Computed values

Formula; Symmetry; System; Method; Remark; Result
gaseous Ge(vinyl)2; -; name: divinylgermanium; ωB97X-D3(BJ); -; "r(Ge-C) (center to ligand) 1.965 angstrom; carbon–germanium–carbon angle 98 degrees"
P on S's site beside a vacancy of S across the layer in free-standing monolayer 2H-MoS2; -; -; HSE06; such sites, shapes and spins missed their lab check; "N_↑ − N_↓ (q = +1) 0.0 μ_B; nearest-neighbour P–Mo distance in charge state +1 2.26 angstrom; atomic charge of P by Bader partitioning, total charge +1 -0.54 e; N_↑ − N_↓ (q = 0) 1 μ_B; nearest-neighbour P–Mo distance in charge state 0 2.33 angstrom; atomic charge of P by Bader partitioning, total charge 0 -0.50 e"
Mo substituting for one Rh atom 4.5 Å beneath the stepped Rh(211) surface; -; -; rev-vdW-DF2; this method missed its lab check on pure metals; E_sub (Mo replacing Rh, solid Mo and Rh as references) -0.85 eV
In-Ga-Zn oxide (amorphous, 1:1:2 metal atomic ratio); -; "Ga atom (bonded to 4 O; 2.84 Å from the defect) at an O vacancy holding one H (charge -1; as H on metal; the missing O was bonded to 2 In and 2 Zn; nearest metals In at 1.7 Å, Zn at 1.9 Å, Zn at 2.0 Å, Zn at 2.6 Å and Zn at 3.3 Å)"; r2SCAN; "such values missed their lab check; a learned potential made the glass; it may ionize in a larger cell; metals trap two of the electrons, and in HSE06 such forms are almost never as stable as charge +1; includes a lasting rearrangement of the glass"; "⁷¹Ga QCC (C_Q) -20.9 MHz; EFG asymmetry parameter η 0.54"
the gas-phase dissociative ionization e⁻ + MoO2(OH)2 → MoO(OH)2⁺ + O + 2 e⁻; -; -; CCSD(T)//ωB97X-D3(BJ); "not checked against measurements; some of this molecule's thresholds have a large triples correction"; thermochemical threshold Eth(0 K) 14.53 eV
ligand-exchange pathway from CoCl2 + Al(CH3)3 to Co(CH3)Cl + Al(CH3)2Cl in the gas phase; -; -; r2SCAN-D4//ωB97X-D3(BJ); not checked against measurements; ΔHr(T = 298 K) -3.4 kJ mol⁻¹
B-substituted Si3Ge (P-4m2, 4.17% of the Si sublattice, dopant concentration 1.5×10²¹ cm⁻³); -; ordered alloy, periodic array of neutral dopants, site beside 4 Si, at the undoped r2SCAN lattice, site symmetry -42m, no spin-orbit coupling; HSE06 on r2SCAN geometries; "this method missed its lab check; another form is close in energy, and other methods may prefer it"; "theoretical band gap change of the undoped host at the same hole concentration in a jellium background -0.002 eV; optical effective mass of the undoped host with the same number of holes in a jellium background 0.374 m0; unscreened plasma energy of the undoped host at the same hole concentration with a jellium background 2.36 eV"
model native oxide of Mo: a-MoO3, 4.1 OH nm⁻²; -; "MoCl5 adsorbed on a full inhibitor layer of aniline (bound by aniline + OH* → C6H6N* + H2O; 2.7 per nm²), 1.46 nm² cell"; HSE06-D3(BJ)//r2SCAN+rVV10; "not checked against measurements; one patch of a glass that a learned potential made"; adsorption energy for molecular (undissociated) adsorption, negative if favourable -1.25 eV
aqueous [MoO3F(H2O)]⁻; -; distorted trigonal bipyramidal, singlet; B3LYP-D4/C-PCM with no outer waters; -; "bond length r(O-H) at the H bearing the most positive charge 0.970 angstrom; zero-point vibrational energy 91.5 kJ mol⁻¹; number of atoms coordinated to Mo 5"
scission of surface-bound COH into surface-bound OH and a carbon adatom on the Al/Sc termination of Al3Sc(111); -; -; harmonic transition-state theory on r2SCAN+rVV10//rev-vdW-DF2; "the same calculation in rev-vdW-DF2 missed its lab check on barriers; an adsorbed atom has sunk below the surface; no saddle, as the path falls straight to the products"; log10 of the reverse reaction rate per site in s⁻¹ at unit coverages and 300 °C -11.9
SiC; #186; H_i at the 90° C-core Shockley partial in the basal plane, 4H polytype, Burgers vector 1/3⟨1-100⟩, line along ⟨11-20⟩, glide plane (0001), core structure: glide set, with the double-period reconstruction, one defect per 12.3 Å of line; HSE06 on r2SCAN geometries; not checked against measurements; "most stable charge state at the dislocation core with the Fermi level at mid-gap 0.00 e; thermodynamically stable defect charge state in bulk, midgap Fermi level 1 e; charge transition level ε(+1/0) at the dislocation core, relative to the bulk VBM 1.11 eV; charge transition level ε(0/-1) at the dislocation core, relative to the bulk VBM 2.05 eV; ε(+1/-1) − E_VBM in the bulk 1.77 eV"
InP; -; substitutional Sb impurity at the In site (Sb_{In}), charge +1, 1 unpaired electron, no free-carrier scattering, 1e20 defects/cm³, 300 K, relaxation-time approximation; PBEsol (partly with r2SCAN force constants) + T-matrix and Boltzmann transport; "the same calculation in r2SCAN missed its lab check on dopants that give free carriers; the defect's scattering is probably a little low; leaves out scattering by the defect's spin or reorientation; from a small supercell, whose images affect the defect strongly"; "50% accumulation frequency of the lattice thermal conductivity 1.2 THz; mean free path below which phonons carry 50% of the heat 200 nm"